When the aqueous cleavage of the Si-Ge bond of SiH3-GeH3 (a cluster model of SiGe) by water (helped by NH3) (3 further explicit waters, etchant at 1 mol/L, direct path with no adduct) is calculated with ωB97M-V/SMD//B3LYP-D4 (remark: this method missed its lab check; the change with temperature is unreliable; ωB97M-V's barriers for Ge and SiGe are far above those from measured etch rates), the Gibbs energy barrier at 80 °C (largest rise from the reactants or any minimum reached first) is 79.5 kJ/mol and the log10 of the Eyring rate per bond in s⁻¹ (80 °C, 1 mol/L of etchant) is 1.1.

When the aqueous cleavage of the Si-N bond of Si(NH2)(OH)2-NH2 (a cluster model of silicon nitride) by two HF (3 further explicit waters, etchant at 1 mol/L, its parts already together, associative path) is calculated with ωB97M-V/SMD//B3LYP-D4 (remark: this method missed its lab check; the change with temperature is unreliable; ωB97M-V's Si-N barriers are far below those from measured etch rates), the Gibbs energy barrier at 80 °C (largest rise from the reactants or any minimum reached first) is 39.1 kJ/mol and the log10 of the Eyring rate per bond in s⁻¹ (80 °C, 1 mol/L of preassociated etchant) is 7.1.

When the cleavage by aqueous HCl of the Zr–N bond in a ZrF$_{3}$-NH$_{2}$ cluster modeling the oxidized surface of zirconium nitride (microsolvated by 3 additional H2O, c(preassociated etchant) = 1 mol/L, entering ligand first adds to the metal center) is calculated with ωB97M-V/SMD//B3LYP-D4 (remark: this method missed its lab check; the change with temperature is unreliable; the metal has fewer neighbors than in many solids, so may react far more easily than its film; the metal may hold too few waters; ωB97M-V's barriers on metals are below measured ones), the Gibbs energy barrier at 80 °C (largest rise from the reactants or any minimum reached first) is 45.2 kJ/mol and the log10 of the Eyring rate per bond in s⁻¹ (80 °C, 1 mol/L of preassociated etchant) is 6.2.

When Si–H bond oxidation by peracetic acid (PAA) in water for the SiH(GeH$_{3}$)(OH)-H cluster model of SiGe (microsolvated by 3 additional H2O, c(etchant) = 1 mol/L, oxidation in multiple steps) is calculated with ωB97M-V/SMD//B3LYP-D4 (remark: this method missed its lab check; the change with temperature is unreliable), the Gibbs energy barrier at 80 °C (largest rise from the reactants or any minimum reached first) is 116.5 kJ/mol and the log10 of the Eyring rate per bond in s⁻¹ (80 °C, 1 mol/L of etchant) is -4.4.

When the aqueous cleavage of the Ti-O bond of Ti(OSiH3)2(OH)-OSiH3 (a cluster model of a silicate of Ti) by F⁻ (3 further explicit waters, etchant at 1 mol/L, a path on which the metal first binds the new group) is calculated with ωB97M-V/SMD//B3LYP-D4 (remark: this method missed its lab check; the change with temperature is unreliable; the metal has fewer neighbors than in many solids, so may react far more easily than its film; the metal may hold too few waters; ωB97M-V's barriers on metals are below measured ones; forms with a further bridge, which can be much lower, were left out), the Gibbs energy barrier at 80 °C (largest rise from the reactants or any minimum reached first) is 45.8 kJ/mol and the log10 of the Eyring rate per bond in s⁻¹ (80 °C, 1 mol/L of etchant) is 6.1.

We ran ωB97M-V/SMD//B3LYP-D4 on the wet-etch step in which liquid water breaks the Si-H bond of the silicon model cluster Si(SiH$_{3}$)$_{3}$-H (direct path (no adduct), 1 extra explicit water, pure water) (remark: this method missed its lab check; the change with temperature is unreliable) and found that its Gibbs energy barrier at 80 °C (largest rise from the reactants or any minimum reached first) is 183.2 kJ/mol, its log10 of the Eyring rate per bond in s⁻¹ (80 °C, in pure water) is -14.2, its Gibbs energy barrier at 160 °C (largest rise from the reactants or any minimum reached first) is 194.9 kJ/mol and its log10 of the Eyring rate per bond in s⁻¹ (160 °C, in pure water) is -10.5.

When Si–Si bond scission by OH⁻ in water for the silicon model cluster SiF$_{3}$–SiH$_{2}$SiH$_{3}$ (3 extra explicit H2O, [etchant] = 1 M, associative pathway) is calculated with ωB97M-V/SMD//B3LYP-D4 (remark: this method missed its lab check; the change with temperature is unreliable), the Gibbs energy barrier at 80 °C (largest rise from the reactants or any minimum reached first) is 61.9 kJ/mol and the log10 of the Eyring rate per bond in s⁻¹ (80 °C, 1 mol/L of etchant) is 3.7.

We ran ωB97M-V/SMD//B3LYP-D4 on Si(OH)$_{2}$F–CH$_{3}$ + NH$_{2}$O⁻(aq) (Si–C cleavage, low-k SiCOH cluster model) (3 extra explicit H2O, [etchant] = 1 M, associative pathway) (remark: this method missed its lab check; the change with temperature is unreliable; B3LYP-D4 and ωB97M-V disagree, so the saddle may be misplaced) and found that its Gibbs energy barrier at 80 °C (largest rise from the reactants or any minimum reached first) is 145.0 kJ/mol and its log10 of the Eyring rate per bond in s⁻¹ (80 °C, 1 mol/L of etchant) is -8.6.